According to DFT (r2SCAN), Pb substituting for Al in CaAuAl (P4/nmm) (1 in 8) has a DOS near EF (about ±0.4 eV) of 0.412 states/eV per atom.